Computed values

- RbLi2Sc3O6 (R3m, #160): r2SCAN+rVV10 net magnetic moment μ 0.00 μ_B/atom
- ordered In0.2Al0.8N (Cmc21, #36), (510)-oriented surface: r2SCAN meta-GGA surface formation energy 2.15 J/m²
- Na4Cu2Te2S (Cmcm, #63): HSE06 hybrid DFT theoretical smallest direct gap 3.07 eV
- La2NiGaO6 (C2/m, #12): r2SCAN+U volume 11.7 Å^3/atom